Computed values

compound & system & functional & remark & bare-substrate work function [eV] \\
\hline
bare WC(0001), ending in W & ordered monolayer of the carboxylic acid C19H38O2 (R-COOH → RCOO* + ½ H2, R = octadecyl), 5.47 molecules/nm², 2 per cell & optB88-vdW on rev-vdW-DF2 geometries & not checked against measurements; noisy by about 0.05 eV & 5.08 \\
bare RuO2(110) & ordered monolayer of the carboxylic acid C9H18O2 (R-COOH → RCOO* + H*, R = octyl, H* on a surface anion), 2.55 molecules per nm², 1 per cell & BEEF-vdW on rev-vdW-DF2 geometries & not checked against measurements; r2SCAN+rVV10's magnetism here may be an artefact & 5.78 \\
clean Al(111) & ordered monolayer of the phosphonic acid C6H7O3P (R-PO(OH)2 → RPO3* + H2, R = phenyl), 4.84 molecules/nm², 2 per cell & BEEF-vdW on rev-vdW-DF2 geometries & not checked against measurements & 4.29 \\
clean Ir(111) & ordered monolayer of the thiol C6HF5S (R-SH → RS* + ½ H2, R = pentafluorophenyl), 2.62 molecules/nm², 1 per cell & BEEF-vdW on rev-vdW-DF2 geometries & not checked against measurements & 5.72 \\
clean Au(111) & ordered monolayer of the sulfonic acid C18H38O3S (R-SO3H → RSO3* + ½ H2, R = octadecyl), 4.58 molecules/nm², 1 per cell & optB88-vdW on rev-vdW-DF2 geometries & not checked against measurements; noisy by about 0.05 eV; without the herringbone reconstruction & 5.46 \\
clean Cu(111) & ordered monolayer of the carboxylic acid C8H8O2 (R-COOH → RCOO* + ½ H2, R = benzyl), 4.55 molecules/nm², 2 per cell & optB88-vdW on rev-vdW-DF2 geometries & not checked against measurements; noisy by about 0.05 eV & 5.09 \\